Calculated properties

Crystal & Space group & Case & Functional & Remark & E$_{form}$ at the VBM (q = +2) [eV] & E$_{form}$ at the VBM (q = +1) [eV] & E$_{form}$ at the VBM (q = 0) [eV] & E$_{form}$ at the VBM (q = -1) [eV] & E$_{form}$ at the VBM (q = -2) [eV] & ΔH$_f$ (E$_F$ = E$_{VBM}$ + E$_g$/2) [eV] \\
\hline
cubic Zn$_3$MgSe$_4$ & P$\bar{4}$3m & point defect W$_\text{Mg}$, atomically ordered alloy, growth limit most favourable to defect formation, tungsten and magnesium chemical potentials of 0 and -2.03 eV, respectively, measured from the elements & r2SCAN with HSE06 band edges & not checked against measurements & 0.36 & 1.90 & 4.04 & 6.76 & 9.74 & 3.00 \\